Simulation summary

Within r2SCAN+rVV10, a single W adatom on Bi-substituted Ta(110) (Bi in 1/4 of the top layer) (remark: a lower site may have been missed; the adatom is metastable, as it's lower once it enters or rearranges the surface; probably depends on the cell's size; the added element's arrangement is assumed) is found to have a shortest interatomic distance to Ta at the equilibrium adsorption site (lowest in energy) of 2.49 Å, an adatom height at the lowest-energy site, relative to the outermost atom of the clean surface of 1.13 Å, a Bader charge at the most stable site of -0.52 e and an adatom local spin magnetic moment, magnitude, by Hirshfeld analysis at the energetically most favorable site of 0.00 Bohr magnetons.